Calculated properties

Q: What does r2SCAN linear response, mean field give for CsNiF4 in P4/mmm?
A: The molecular-field Néel point from a linear-response calculation is 110 K.